First-principles data

Formula	Space group	Method	Remark	Result	observed
Fe2TiO4	C2/m	r2SCAN+U	-	maximum atomic magnetic moment μ_max 3.48 μ_B; spontaneous magnetization 1.20 T	Fe2TiO4 (phase not stated): ordered moment 4.2 μB (for Fe, 4.2 K); Fe2TiO4 (ulvöspinel, Fd-3m): saturation moment per atom 0.029 μB (in a saturating field, approximate; weak net moment of a nominal antiferromagnet)
Li2Ni3AsO8	R-3	r2SCAN+U	the magnetic order is undecided	maximum atomic magnetic moment μ_max 0.96 μ_B; spontaneous magnetization 0.26 T; energy gain of the FM state over the most stable alternative spin configuration 0.0 meV per magnetic atom	-
CrMoF6	Fm-3m	DFT (PBE)	-	maximum atomic magnetic moment μ_max 2.25 μ_B; spontaneous magnetization 0.00 T; energy gain of the FM state over the most stable alternative spin configuration -177.8 meV per magnetic atom	-
Ca2FeP2	Ibam	DFT (PBE)	-	maximum atomic magnetic moment μ_max 2.59 μ_B; spontaneous magnetization 0.00 T; absolute value of the spin polarization at EF 0.0 %; energy gain of the FM state over the most stable alternative spin configuration -31 meV per magnetic atom	-
MnSbF8	C2	HSE06 hybrid DFT	-	maximum atomic magnetic moment μ_max 3.12 μ_B; spontaneous magnetization 0.00 T	-
Cr2RhO4	Fd-3m	r2SCAN+U	-	maximum atomic magnetic moment μ_max 2.42 μ_B; spontaneous magnetization 0.45 T; energy gain of the FM state over the most stable alternative spin configuration -130 meV per magnetic atom	-
MnFeS2	P-4m2	r2SCAN meta-GGA	-	maximum atomic magnetic moment μ_max 4.08 μ_B; spontaneous magnetization 0.14 T; energy gain of the FM state over the most stable alternative spin configuration -296 meV per magnetic atom	-
Mn7O8	Fm-3m	PBE+U	-	maximum atomic magnetic moment μ_max 4.26 μ_B; spontaneous magnetization 0.20 T; energy gain of the FM state over the most stable alternative spin configuration -43 meV per magnetic atom	-
LiVSi2O6 clinopyroxene	C2/c	r2SCAN+U	-	maximum atomic magnetic moment μ_max 1.50 μ_B; spontaneous magnetization 0.00 T; energy gain of the FM state over the most stable alternative spin configuration -16 meV per magnetic atom	-
Li3MnH6	R-3	r2SCAN meta-GGA	-	maximum atomic magnetic moment μ_max 1.56 μ_B; spontaneous magnetization 0.00 T; energy gain of the FM state over the most stable alternative spin configuration -3 meV per magnetic atom	-
Co8H	P-3m1	r2SCAN meta-GGA	-	maximum atomic magnetic moment μ_max 1.99 μ_B; spontaneous magnetization 1.90 T; absolute value of the spin polarization at EF 67 %; energy gain of the FM state over the most stable alternative spin configuration 15 meV per magnetic atom	-
NiMnCl4	P21212	r2SCAN+U+rVV10	-	maximum atomic magnetic moment μ_max 4.45 μ_B; spontaneous magnetization 0.00 T; energy gain of the FM state over the most stable alternative spin configuration -43 meV per magnetic atom	-
Ni3Fe2TiO8	P4332	r2SCAN+U	the magnetic order is undecided	maximum atomic magnetic moment μ_max 3.73 μ_B; spontaneous magnetization 0.32 T; energy gain of the FM state over the most stable alternative spin configuration -120 meV per magnetic atom	Ni1.5FeTi0.5O4 (alloy, spinel, Fd-3m): saturation moment per atom 0.207 μB (from measurements above 20 K)
Lu2ReO5	C2/m	r2SCAN meta-GGA	-	maximum atomic magnetic moment μ_max 0.76 μ_B; spontaneous magnetization 0.00 T; energy gain of the FM state over the most stable alternative spin configuration -117 meV per magnetic atom	-
CoWCl7	P4_2/mmc	r2SCAN+rVV10	-	maximum atomic magnetic moment μ_max 2.49 μ_B; spontaneous magnetization 0.00 T; energy gain of the FM state over the most stable alternative spin configuration -9 meV per magnetic atom	-
Mn3GeO5	C222	r2SCAN+U	-	maximum atomic magnetic moment μ_max 4.03 μ_B; spontaneous magnetization 0.00 T; energy gain of the FM state over the most stable alternative spin configuration -139 meV per magnetic atom	-
vanadium(IV) oxybromide	Imm2	r2SCAN+U+rVV10	the magnetic order is undecided	maximum atomic magnetic moment μ_max 0.76 μ_B; spontaneous magnetization 0.14 T; energy gain of the FM state over the most stable alternative spin configuration 0.0 meV per magnetic atom	-
Mg3MnNi2	Fd-3m	r2SCAN meta-GGA	the magnetic order is undecided	maximum atomic magnetic moment μ_max 3.39 μ_B; spontaneous magnetization 0.48 T; absolute value of the spin polarization at EF 15 %; energy gain of the FM state over the most stable alternative spin configuration 2 meV per magnetic atom	-
manganomanganic oxide	Cmmm	r2SCAN+U	-	maximum atomic magnetic moment μ_max 4.22 μ_B; spontaneous magnetization 0.00 T; energy gain of the FM state over the most stable alternative spin configuration -36 meV per magnetic atom	Mn3O4 (body-centred tetragonal, I41/amd): saturation magnetisation 0.274 T (0 K); Mn3O4 (hausmannite, I41/amd): ordered moment 4.34 μB (for Mn, 4.7 K, tetrahedral A site)
iron(III) oxyhydroxide	P2/c	r2SCAN+rVV10	-	maximum atomic magnetic moment μ_max 3.73 μ_B; spontaneous magnetization 0.00 T; energy gain of the FM state over the most stable alternative spin configuration -376 meV per magnetic atom	FeO2H (α (goethite), Pnma): ordered moment 4 μB (for Fe); FeO2H (α, goethite, Pnma): saturation magnetisation 0.0025 T (298 K, approximate, weak ferromagnetism of antiferromagnet)
K2VO3	Cmcm	r2SCAN+U+rVV10	the magnetic order is undecided	maximum atomic magnetic moment μ_max 0.74 μ_B; spontaneous magnetization 0.13 T; energy gain of the FM state over the most stable alternative spin configuration 0.0 meV per magnetic atom	-
SrCrRhO4	P21/m	r2SCAN+U	-	maximum atomic magnetic moment μ_max 2.47 μ_B; spontaneous magnetization 0.00 T; energy gain of the FM state over the most stable alternative spin configuration -14 meV per magnetic atom	-
Co2Mn3O8	C2/m	r2SCAN+U	-	maximum atomic magnetic moment μ_max 2.81 μ_B; spontaneous magnetization 0.26 T; energy gain of the FM state over the most stable alternative spin configuration -0.6 meV per magnetic atom	-
Li2VI4	Cmmm	r2SCAN+rVV10	-	maximum atomic magnetic moment μ_max 2.68 μ_B; spontaneous magnetization 0.00 T; energy gain of the FM state over the most stable alternative spin configuration -1 meV per magnetic atom	-
Ti4Co2AgIn4	P2/m	r2SCAN meta-GGA	-	maximum atomic magnetic moment μ_max 0.92 μ_B; spontaneous magnetization 0.00 T; absolute value of the spin polarization at EF 0.0 %; energy gain of the FM state over the most stable alternative spin configuration -18 meV per magnetic atom	-
Ba3ZnMn2O6	C2	HSE06 hybrid DFT	-	maximum atomic magnetic moment μ_max 3.86 μ_B; spontaneous magnetization 0.00 T; energy gain of the FM state over the most stable alternative spin configuration -49 meV per magnetic atom	-
Y3Co13B2	P6/mmm	r2SCAN meta-GGA	-	maximum atomic magnetic moment μ_max 1.92 μ_B; spontaneous magnetization 0.88 T; absolute value of the spin polarization at EF 67 %; energy gain of the FM state over the most stable alternative spin configuration 4 meV per magnetic atom	-
NiTe6O13	R-3	r2SCAN+U	-	maximum atomic magnetic moment μ_max 1.72 μ_B; spontaneous magnetization 0.00 T; energy gain of the FM state over the most stable alternative spin configuration -3 meV per magnetic atom	-
NbCoB2	Pnma	r2SCAN meta-GGA	-	maximum atomic magnetic moment μ_max 1.12 μ_B; spontaneous magnetization 0.00 T; absolute value of the spin polarization at EF 0.0 %; energy gain of the FM state over the most stable alternative spin configuration -18 meV per magnetic atom	-
FeRhO4	Cmmm	r2SCAN+U	-	maximum atomic magnetic moment μ_max 3.87 μ_B; spontaneous magnetization 0.00 T; absolute value of the spin polarization at EF 0.0 %; energy gain of the FM state over the most stable alternative spin configuration -18 meV per magnetic atom	-
NdMnWO6	P2_1	r2SCAN+U	4f moments left out	maximum atomic magnetic moment μ_max 3.32 μ_B; spontaneous magnetization 0.00 T; energy gain of the FM state over the most stable alternative spin configuration -3 meV per magnetic atom	-
NiRhO3	R-3	r2SCAN+U	-	maximum atomic magnetic moment μ_max 1.55 μ_B; spontaneous magnetization 0.23 T; absolute value of the spin polarization at EF 100 %; energy gain of the FM state over the most stable alternative spin configuration 76 meV per magnetic atom	-